Computed values

According to r²SCAN, tetragonal NbTi2Mg2N5 (I4_1/a) has a density of 5.15 g/cc, an energy relative to competing phases of 39 meV/atom, an atomisation energy per atom of 5.83 eV per atom and a N(EF) of 0.27 per eV per atom.
At the r²SCAN level, Np3Ir2Ga9 (I4/mmm) shows a density of 10.64 g/cc, an energy relative to competing phases of 105 meV/atom, an atomisation energy per atom of 4.27 eV per atom and a N(EF) of 0.47 per eV per atom.